First-principles data

Q: What does DFT-r2SCAN give for Si on C's site near the interface of SiO2 on 4H-SiC(11-20) (2.0 Å into the 4H-SiC from interface 2, at a site bonded to 4 Si) (remark: one site in one model; shallow levels aren't counted; includes a wider rearrangement of the stack; its depth differs with its charge)?
A: The stable charge with the Fermi level at the VBM of 4H-SiC is 2 e and the stable charge with the Fermi level at the CBM of 4H-SiC is 0.00 e.